Calculated properties

clean Al(111) surface after uptake of 7.3 S atoms/nm², reaction S(g) → S(surface), surface area of 0.83 nm² per cell
functional: r2SCAN+rVV10
remark: this method missed its lab check; a rebuilt layer, which a real surface needn't reach
mean reaction energy (from zero up to this coverage): -5.00 eV

β-silicon nitride, substitutional vanadium impurity at the Si site, net magnetization 0 μB (q = +1), 1 μB (q = 0)
functional: r2SCAN + one-dimensional multiphonon theory with HSE06 coupling
remark: depends on where the coupling is taken; such values missed their lab check badly, and real capture can be far faster
direct multiphonon capture cross-section at 300 K (hole capture at charge 0): 4.9e-19 cm²

TiSi (Pnma), free-standing 0.33 nm thick (100) film, 4 atomic layers, both faces Ti-terminated and cut 0.86 Å above the next Si layer
functional: RPBE on rescaled r2SCAN geometries
remark: this method missed its lab check on elements' work functions
work function: 3.07 eV

the gas-phase reaction BMe3 + H2S → BMe2(SH) + CH4
functional: PBE0-D3(BJ)
magnitude of the transition state's imaginary frequency: 920 cm-1
S-H distance in the transition state (breaking bond): 1.613 Å
B-C distance in the transition state (breaking bond): 1.754 Å
C-H distance in the transition state (forming bond): 1.442 Å
B-S distance in the transition state (forming bond): 2.104 Å

wurtzite Al0.83Sc0.17N with In on 12.5% of the cation sites, stress-free, one quasi-random Al34Sc8In6N48 cell, uniform polarization reversal through the layered hexagonal structure
functional: LDA
remark: the same calculation in r2SCAN+rVV10 missed its lab check; real films switch at far lower fields
intrinsic coercive field from the path's steepest slope (forward): 20.0 MV/cm
intrinsic coercive field from the path's steepest slope (backward): 20.6 MV/cm

Ca-doped m-HfO₂ (P21/c), 3.12 cat% Ca, with 1.56% compensating O vacancies, polar-phase (111) in-plane lattice, ε∥ = -2%, this phase in its lowest-energy epitaxial orientation, single quasirandom Hf₃₁CaO₆₃ supercell
functional: r2SCAN+rVV10
remark: the monoclinic phase is strongly distorted
volume per cation site: 34.21 Å³
mean in-plane stress (positive if tensile): -3.4 GPa

non-centrosymmetric orthorhombic HfO₂ (Pca2_1) with a cation-site Al fraction of 12.5%, a compensating O-site vacancy fraction of 3.12% and dopant clustering on adjacent sites, unstressed, Hf₂₈Al₄O₆₂ simulation cell, uniform polarization switching through a tetragonal intermediate structure
functional: LDA
remark: not checked against measurements; the tetragonal structure is distorted
switching barrier: 60.9 meV per formula unit
energy of the reversed state relative to the start, with the dopants left in place: 48.7 meV per formula unit
spontaneous polarization (half the charge switched along c): 44.9 μC/cm²

Cl_Sc defect 4.9 Å beneath the Al/Sc-terminated (111) surface of Al₃Sc, relaxed Cl position: off-site
functional: rev-vdW-DF2
remark: this method missed its lab check on pure metals
substitution energy (Cl taken from gaseous HCl minus ½ H2, Sc returned to solid Sc): 4.00 eV

gas-phase reaction Ni(tmeda)Cl2 → Ni(tmeda)Cl + Cl, tmeda: tetramethylethylenediamine
functional: a collision-limit estimate on r2SCAN-D4//PBE0-D3(BJ) with Lindemann falloff
remark: not checked against measurements
log10 of an upper bound on the rate constant in s⁻¹ (300 °C, in 100 Pa of N2): -16.6

amorphous Ga-Zn oxide (Ga:Zn = 1:1), Zn atom (neighbours O at 1.89, 1.90, 1.95 and 2.34 Å; nearest metal Zn at 3.05 Å; 4.89 Å from the defect) at an O vacancy (charge +1; the missing O was bonded to 2 Ga and 2 Zn; nearest metals Zn at 1.9 Å, Ga at 2.0 Å, Ga at 2.5 Å, Zn at 2.6 Å and Zn at 3.1 Å)
functional: LAK on r2SCAN geometries
remark: a learned potential made the glass; this form is never the stable one in HSE06
net s spin on the atom (in its PAW sphere): 0.003 electrons
net p spin on the atom (in its PAW sphere): 0.003 electrons
net d spin on the atom (in its PAW sphere): 0.001 electrons

gas-phase oxidative addition CoCp(CO) + CH3OH → CoH(CH3O)Cp(CO)
functional: transition-state theory with Eckart tunneling on r2SCAN-D4//ωB97X-D3(BJ)
remark: the same calculation in ωB97M-V missed its lab check on rates; needs a change of spin, so may be far slower; may be far slower at low pressure
log10 of the rate constant in cm³ molecule⁻¹ s⁻¹ (100 °C, singlet path, high-pressure limit): -20.6
log10 of the rate constant in cm³ molecule⁻¹ s⁻¹ (200 °C, singlet path, high-pressure limit): -19.5
log10 of the rate constant in cm³ molecule⁻¹ s⁻¹ (300 °C, singlet path, high-pressure limit): -18.8
log10 of the rate constant in cm³ molecule⁻¹ s⁻¹ (400 °C, singlet path, high-pressure limit): -18.2

gas-phase reaction IrCp(C4H6) → Ir(C4H6) + Cp, C4H6: butadiene
functional: a collision-limit estimate on ωB97M(2)//PBE0-D3(BJ)
remark: not checked against measurements
log10 of an upper bound on the high-pressure rate constant in s⁻¹ (200 °C): -41.0
log10 of an upper bound on the high-pressure rate constant in s⁻¹ (300 °C): -30.2
log10 of an upper bound on the high-pressure rate constant in s⁻¹ (400 °C): -22.6

wurtzite Al₀.₇₅Sc₀.₂₅N doped with Hf (6.25% of cation sites), charge-compensated by cation vacancies (2.08% of cation sites), (0001) film, -2% epitaxial strain, one Al₃₂Sc₁₂Hf₃N₄₈ SQS supercell, single-domain state
functional: r2SCAN+rVV10
remark: not checked against measurements
elastic constant C11: 322 GPa
elastic constant C12: 170 GPa
elastic constant C13: 132 GPa
elastic constant C33: 247 GPa
elastic constant C44: 93 GPa

2×1 reconstruction of the clean Si(001) surface, reaction GeH4(g) → GeH3* + H* (dissociative adsorption; GeH3 goes to the Si atom and H to the As atom) at the two atoms of one dimer (bare Si and bare As), A = 2.36 nm² per surface cell
functional: RPBE//r2SCAN+rVV10
remark: not checked against measurements
adsorption energy before reaction (negative if bound): 0.15 eV
reaction energy (from the separated reactants to the product, at the best site found): -0.79 eV

CCO* → CO* + C* on Mo(110)
functional: rev-vdW-DF2
remark: this method missed its lab check
activation barrier from the adsorbed reactant: 0.84 eV

(Sr, Si)-codoped w-GaN with Sr on 8.33% and Si on 8.33% of cation sites, cell and ions relaxed to zero stress, single Ga₄₀Sr₄Si₄N₄₈ SQS cell
functional: PBEsol
remark: not checked against measurements
longitudinal sound speed along c at open circuit: 7.36 km/s

the gas-phase dissociative ionization e⁻ + TiCp(NMe2)3 → TiCp(NMe2)2 + NMe2⁺ + 2 e⁻
functional: r2SCAN-D4//ωB97X-D3(BJ)
remark: not checked against measurements; a ground state's spin is unsure; the ion is taken intact, though it has a lower isomer
thermochemical threshold energy at 0 K: 11.37 eV

a-InGaZnO₄ obtained at a quenching rate of 270 K ps⁻¹, O atom (bonded to 3 Ga; to 2 Ga without the defect; 3.64 Å from the defect) at interstitial H (charge -1; as a hydroxyl; nearest metals Ga at 2.5 Å, Ga at 2.6 Å, Zn at 2.6 Å, Ga at 2.8 Å and Zn at 2.9 Å)
functional: HSE06 on r2SCAN geometries
remark: such values missed their lab check; a learned potential made the glass; it may ionize in a larger cell; metals trap two of the electrons, and in HSE06 such forms are almost never as stable as charge +1
quadrupole coupling C_Q of ¹⁷O: 5.39 MHz

a Ga dangling bond (backed by two As and one O) near the interface of Al2O3 on Ga-terminated GaAs(001), 0.5 Å into the GaAs from interface 2, the lower cation-terminated (001) face of GaAs against Al2O3, total charge +1, reaction: Ga-H + H on an anion → bare Ga + H2
functional: HSE06
remark: one path at one site in one model; not checked against measurements
energy of the initial state relative to the neutral dangling bond alone, H2 in the gas and a hole at the valence edge of GaAs: -1.31 eV
energy of the transition state relative to the neutral dangling bond alone, H2 in the gas and a hole at the valence edge of GaAs: -0.42 eV
energy of the final state relative to the neutral dangling bond alone, H2 in the gas and a hole at the valence edge of GaAs: -0.71 eV

Ti(HCl)NCl₃* fragmentation step giving TiNCl₃* + HCl* on a TiN(100) slab with an N/Ti mixed termination
functional: optB88-vdW//rev-vdW-DF2
remark: the same calculation in rev-vdW-DF2 missed its lab check; freeing the products takes more than this barrier; only an estimate, as no saddle converged; a reactant or product has no intact minimum
activation barrier from the adsorbed reactant: 0.21 eV

gas-phase dissociation Zr(SiMe3)Cl3 → Zr(SiMe3)Cl2 + Cl
functional: PBE0-D3(BJ)//ωB97X-D3(BJ)
remark: not checked against measurements
bond dissociation energy at 0 K: 5.24 eV

gas-phase oxidative addition Ru(cymene) + SiH2Cl2 → RuH(SiHCl2)(cymene), cymene: p-cymene
functional: collision theory for hard spheres 5 Å across
remark: not checked against measurements; no saddle was found, and the real rate may be far lower; needs a change of spin, so may be far slower; may be far slower at low pressure
log10 of an upper bound on the rate constant in cm³ molecule⁻¹ s⁻¹ (100 °C, singlet path, high-pressure limit): -9.6
log10 of an upper bound on the rate constant in cm³ molecule⁻¹ s⁻¹ (200 °C, singlet path, high-pressure limit): -9.5
log10 of an upper bound on the rate constant in cm³ molecule⁻¹ s⁻¹ (300 °C, singlet path, high-pressure limit): -9.5
log10 of an upper bound on the rate constant in cm³ molecule⁻¹ s⁻¹ (400 °C, singlet path, high-pressure limit): -9.5

CH₃C(O)₂N(ads) on Cu(111)
functional: r2SCAN+rVV10//rev-vdW-DF2
remark: the same calculation in rev-vdW-DF2 missed its lab check; some starts fell apart, so it may be short-lived
formation energy (against CH4(g), NH3(g), H2O(g) and H2(g)): 4.65 eV

solid Ga(C₂H₇N)H₃ (SMILES of C₂H₇N: CNC), molecular solid crystallizing in C2/c, primitive cell containing 4 formula units
functional: rev-vdW-DF2
remark: this method missed its lab check on differences between like compounds
change in zero-point energy on sublimation: -3.0 kJ/mol

O vacancy decorated with 2 F atoms near the amorphous SiO₂/amorphous InGaZnO₄ interface, a-SiO₂ side of interface 1, d = 5.6 Å
functional: HSE06
remark: one site in one model; shallow levels aren't counted; the defect moves or rebonds away from this site
stable charge with the Fermi level at the VBM of amorphous InGaZnO4: 2 e
stable charge with the Fermi level at the CBM of amorphous InGaZnO4: 0.00 e

pair of neutral Cr and Ta atoms in vacuum, lowest electronic state found, unrestricted calculation
functional: scalar-relativistic MP2
remark: less sure, as one determinant describes the pair poorly; unlike r2SCAN's
net number of unpaired spins (1.8 Å apart): 3

o-hafnium oxide (Pca2₁, No. 29), Hᵢ–Hᵢ complex, charge 0, C1 symmetry, local vibrational mode: the 2nd highest of 4, a rattling of H2 mixed with its rotation, which is far from harmonic
functional: r²SCAN
share of the mode's kinetic energy (on the other of the defect's two H): 0.81
share of the mode's kinetic energy (on one of the defect's two H): 0.15

gaseous RuBr2(CO)3⁺, cation of: dibromotricarbonylruthenium
functional: ωB97M-V//ωB97X-D3(BJ)
ground-state spin multiplicity: 2

the product complex of the gas-phase ligand exchange Cu(iPr-amd) + Al(CH3)2Cl → CuCl + Al(iPr-amd)(CH3)2, singlet; iPr-amd: N,N'-diisopropylacetamidinate
functional: r2SCAN-D4//ωB97X-D3(BJ)
remark: not checked against measurements
enthalpy at 298 K relative to the separated reactants: -268.7 kJ/mol

amorphous indium gallium zinc oxide with an atomic ratio of In:Ga:Zn = 4:1:1, In atom (bonded to 5 O and 1 H; to 6 O without the defect; 2.25 Å from the defect) at an O vacancy holding one H (charge +1; as H on metal; the missing O was bonded to 3 In and 1 Ga; nearest metals In at 2.2 Å, In at 2.2 Å, In at 2.3 Å, Ga at 2.4 Å and In at 3.1 Å)
functional: LAK on r2SCAN geometries
remark: such values missed their lab check, which had only other elements; a learned potential made the glass; the sign means little, as η is near 1
quadrupole coupling C_Q of ¹¹⁵In: 128 MHz

Si–Cl bond cleavage in SiH₃-Cl via acid hydrolysis with H₃O⁺ in water, with 3 extra explicit water molecules and 1 M etchant, via an associative route
functional: LC-ωPBE-D3(BJ)/SMD//B3LYP-D4
remark: this method missed its lab check; no saddle was found, so a constrained structure stands in for it; probably too high, as the hydronium must stay beside the bond
Gibbs energy of the first transition state relative to the separated reactants (Si-O forms, 25 °C): 53.1 kJ/mol

perovskite CaTiO3, (001) film at +1% biaxial strain, space group P1, pseudocubic axes a ≤ b
functional: PBEsol
remark: not checked against measurements; functionals disagree on how polar it is; the cell is polar, so this may be a frozen ferroelectric's response
ionic polarization from formal charges: 12.8 μC/cm²